Calculated properties

- Aurivillius-phase strontium bismuth niobate in Cmc2_1, Ti(Nb) defect, at the allowed chemical potentials that minimize its formation energy: r2SCAN with HSE06 band edges (remark: further charges may be stable) E_f(q = +1, E_F = E_VBM) 0.27 eV, E_f(q = -1, E_F = E_VBM) 2.22 eV
- SrIrIn6 in P4/mmm: DFT-r2SCAN magnitude of C_Q(Ir) 6.89 MHz, highest Ir NQR frequency 3.44 MHz
- Na2BiF6 in P42/mnm: DFT-HSE06 calculated band gap E_g 1.44 eV
- CaLa2S4 in I-42d: GW (G0W0@r2SCAN) calculated smallest direct band-gap energy E_g,dir 3.52 eV, calculated band gap including spin-orbit coupling 3.47 eV, calculated SOC-corrected minimum direct gap 3.47 eV [experiment: CaLa2S4 (Th3P4 type, I-43d): band gap 2.7 eV (powder)]
- CsTlHg2Cl6 in C2/c: r2SCAN+rVV10 mercury electric field gradient (V_zz) -45.6 ×10²¹ V/m², asymmetry parameter of the electric field gradient at Hg 0.14, magnitude of C_Q(Hg) 426 MHz, highest Hg NQR frequency 214 MHz
- orthorhombic RuUSi in Pnma: DFT-r2SCAN average Bader charge of U 1.25 e, average Bader charge of Ru -1.05 e, average Bader charge of Si -0.21 e
- monoclinic AuGeTe4 in C2/m, recoil-free γ-ray resonance absorption by gold-197: r2SCAN+rVV10 quadrupole splitting ΔE_Q of Au -0.68 mm/s, gold electric field gradient (V_zz) -6.35 ×10²¹ V/m², asymmetry parameter of the electric field gradient at Au 0.14
- monoclinic Li2B2Se5 in C2/c: r2SCAN + spin-orbit coupling Seebeck coeff. (intrinsic, 2nd most conductive direction, 900 K) -205 uV/K
- Sr2MgIrO6 in I4/m: r2SCAN + spin-orbit coupling Ir orbital moment for magnetization along [0.02 0.03 1] -0.027 Bohr magnetons, Ir orbital moment for magnetization along [1 −0.90 0.01] -0.030 Bohr magnetons
- tetragonal Ba2HfS4(001)/cubic PbS(100) heterostructure: r2SCAN+rVV10 with HSE06 band edges (remark: this method missed its lab check) conduction band step from PbS to Ba2HfS4 0.90 eV
- YAuIn2 in Cmcm: DFT-r2SCAN gold electric field gradient (V_zz) 9.03 ×10²¹ V/m², asymmetry parameter of the electric field gradient at Au 0.61, magnitude of C_Q(Au) 119 MHz, highest Au NQR frequency 63.4 MHz
- rhombohedral Mg2SbS in R-3m: DFT-r2SCAN visible light transmission (VLT) through a 10 nm film 53 %
- Ca3Al2As4 in C2/c: DFT-r2SCAN e⁻ polaron eff. mass 1.5 m_0
- triclinic AuSiF6 in P-1, temperature: 300 K: r2SCAN+rVV10 lattice thermal conductivity along the a axis within a single 100 nm grain 3.8 W m-1 K-1, κ_L ∥ b (within one 100 nm grain) 2.4 W m-1 K-1, lattice thermal conductivity κ_L of an individual 100 nm crystallite along the c axis 3.5 W m-1 K-1
- tetragonal ZnTa2O6 (zinc tantalate) in P4_2/mnm, V(Zn) defect: r2SCAN with HSE06 band edges no. of unpaired electrons for defect charge +2 2
- P212121 BaGeO3(001) on R-3m Bi2Te3(0001): r2SCAN+rVV10 with HSE06 band edges valence band step from Bi2Te3 to BaGeO3 -1.55 eV, conduction band step from Bi2Te3 to BaGeO3 3.87 eV
- Y8PtAg2 in C2/m: DFT-r2SCAN Drude plasma frequency 1.51 eV, Fermi velocity v_F (rms) 1.93 ×10⁵ m/s, λ × ρ_0 44.1 ×10⁻¹⁶ Ω m², smallest intraband plasma frequency 1.24 eV, largest principal plasma frequency 1.71 eV, ρλ product along the best axis 32.1 ×10⁻¹⁶ Ω m²
- orthorhombic Zn3AuCo2 in Cmmm: DFT-r2SCAN magnitude of C_Q(Au) 255 MHz, highest Au NQR frequency 128 MHz
- GaN covered by a-Al0.9Ba0.1O1.05N0.26: r2SCAN with hybrid band edges (remark: a learned potential made the glass; this method missed its lab check) valence band offset (VBO, hole barrier) 0.025 eV
- rhombohedral ZnInGaO4 (indium gallium zinc oxide) in R3m, Pb(Ga) defect, at the allowed chemical potentials that minimize its formation energy: r2SCAN with HSE06 band edges (remark: further charges may be stable) E_f(q = +1, E_F = E_VBM) -0.61 eV
- tetragonal Co4MnHf5 in P4/mmm: r2SCAN + spin-orbit coupling magnetocrystalline anisotropy coefficient 1.43 MJ/m³, E_MAE 0.35 meV per magnetic atom, μ₀H_K 15 T, magnetic hardness parameter 5.51, BH_max limit 12 kJ/m³
- trigonal AgCrSe2 (silver chromium diselenide) in P-3m1: r2SCAN + spin-orbit coupling Cr orbital moment for magnetization along the c axis -0.001 Bohr magnetons, Se orbital moment for magnetization along the c axis 0.005 Bohr magnetons, orbital moment μ_L of Cr for spins parallel to the a axis -0.005 Bohr magnetons, orbital moment μ_L of Se for spins parallel to the a axis 0.004 Bohr magnetons
- CdSiSb2 in I-42d, Sb on Si's site: DD-RSH-CAM (+1/-1) defect level above the top of the valence band 0.77 eV, (+1/-1) defect level below the bottom of the conduction band 0.17 eV
- monoclinic ZrMo2O8 (zirconium molybdate) in C2/m, O(i) defect: r2SCAN+rVV10 with HSE06 band edges (+4/+3) defect level above the top of the valence band 0.47 eV, (+3/+2) defect level above the top of the valence band 0.87 eV
- Sc4PtAgAu2 in R-3m, 197Au Mössbauer spectrum: DFT-r2SCAN quadrupole splitting ΔE_Q of Au 0.28 mm/s, gold electric field gradient (V_zz) 2.61 ×10²¹ V/m², asymmetry parameter of the electric field gradient at Au 0.00
- rhombohedral Ga3Co14Y2 in R3m: r2SCAN + spin-orbit coupling Ga orbital moment for magnetization along the c axis -0.002 Bohr magnetons, orbital moment μ_L of Ga for spins parallel to the a axis -0.001 Bohr magnetons
- orthorhombic IrSbS in Pbca, As(S) defect: DFT-HSE06 (+1/0) defect level above the top of the valence band 0.45 eV, (+1/0) defect level below the bottom of the conduction band 1.63 eV, (0/-1) defect level above the top of the valence band 0.48 eV, (0/-1) defect level below the bottom of the conduction band 1.61 eV
- monoclinic Sn3Ir2Ca2 in C2/m: DFT-r2SCAN iridium electric field gradient (V_zz) 7.36 ×10²¹ V/m², asymmetry parameter of the electric field gradient at Ir 0.10
- Ruddlesden-Popper strontium orthotitanate in I4/mmm, Ti(i) defect: DD-RSH-CAM (+4/+3) defect level below the bottom of the conduction band 0.48 eV
- chalcopyrite SnBeAs2 in I-42d, V(As) defect: DD-RSH-CAM (+1/0) defect level above the top of the valence band 0.36 eV, (+1/0) defect level below the bottom of the conduction band 0.97 eV, (0/-1) defect level above the top of the valence band 0.75 eV, (0/-1) defect level below the bottom of the conduction band 0.58 eV
- monoclinic Ga2CuY8 in C2/m: DFT-r2SCAN magnitude of C_Q(Ga) 12.4 MHz, highest Ga NQR frequency 6.46 MHz
- tetragonal AgCo2Y5 in I4/mcm: DFT-r2SCAN Curie–Weiss temperature 109 K